Simulation summary

Calculations on Ba<sub>4</sub>Nb<sub>3</sub>F<sub>23</sub> [No. 9] with hybrid DFT (HSE06) yield a calculated least direct gap of 6.34 eV.
Calculations on AlTaO4 [Pbcn] with hybrid DFT (HSE06) yield a calculated least direct gap of 5.07 eV, a calculated band gap with spin-orbit coupling of 5.01 eV, a density of 7.55 g/cm³ and an energy above competing phases of 13 meV/atom. When it is measured, the density is 7.47 g/cm³ (alumotantite).